added Bi atom in a-TiB2, relaxed from the largest voids, site-averaged by r²SCAN (remark: this method missed its lab check; a learned potential made the glass; the glass settled further at some sites; an estimate, as the glass settled further at some sites; single hops understate the barrier to diffusion) => solution energy at the saddle point of the lowest-barrier hop, relative to bulk Bi 7.71 eV